Calculated properties

Sn<sub>3</sub>Ge<sub>3</sub>SeS<sub>2</sub>Te<sub>3</sub> (Cm, monoclinic) / revPBE / theoretical band gap: 0.2 eV
MoGeSi (I4mm, tetragonal) / DFT (LDA) / C33: 444.6 GPa / C44: 183.5 GPa
hafnium zirconium nitride (HfZr<sub>2</sub>N<sub>3</sub>) (P-3m1, trigonal), (10-10) slab, 8.4 Å film / DFT-PBE / WF: 3.8 eV
titanium nitride, (110) slab, 6.0 Å film / DFT (LDA) / WF: 3.6 eV; vs experimental value: TiN (Fm-3m): work function = 4.5 eV
cristobalite-like germanium diselenide (I-42d, tetragonal), (110) slab, 8.2 Å film / optB86b-vdW / IP: 6.1 eV
ordered Ga<sub>0.5</sub>Al<sub>0.5</sub>N (P3m1, trigonal) / PET-MAD-S 1.6 (machine-learned potential) / cell volume per atom: 11 Å3/atom
indium aluminum oxide (InAlO<sub>3</sub>) (Cc, monoclinic) / SevenNet-0 (machine-learned potential) / bulk modulus K: 85 GPa
B1 silver chloride, (001) slab, 21.8 Å film / r2SCAN+rVV10 (remark: doubtful: it includes the strain energy of another functional's geometry) / surface energy γ: 0.4 J/m^2